compound	space group	system	functional	neutral vacancy formation energy E_f for the highest-electronegativity element [eV]	total magnetic moment change ΔM upon vacancy formation [μ_B]
CaPt5	No. 191	neutral Pt vacancy	r2SCAN	1.13	0.00
Hf2TaNbC4	No. 119	neutral C vacancy	r2SCAN	0.87	0.00
ZrAs2O7	No. 4	neutral O vacancy	r2SCAN	2.42	0.00
Nb4MoO13	No. 1	neutral O vacancy	r2SCAN	2.73	2
AcAl2	No. 191	neutral Al vacancy	r2SCAN	2.02	0.00
SiO2	No. 12	neutral O vacancy	r2SCAN	5.65	0.00
CsPt50	No. 87	neutral Pt vacancy	PBEsol	-0.74	0.00